First-principles data

We ran r²SCAN on the (100) surface of MgZn2Te3 in I-4m2 (6.5 Å film) and found that its conduction band minimum below the vacuum level is 3.48 eV. We ran r²SCAN on HgPo in P3121 and found that its unit-cell parameter a is 4.768 Å and its c lattice constant is 10.60 Å. When the Pd(Al) defect in rhombohedral lanthanum aluminate in R-3c, #167 (1/8 substitution) is calculated with r²SCAN, the substitution energy E_sub is 8.77 eV. We ran DFT-LDA on the (11-20) surface of CsTlTe in P3m1 (9.9 Å film) and found that its ionization potential is 3.81 eV.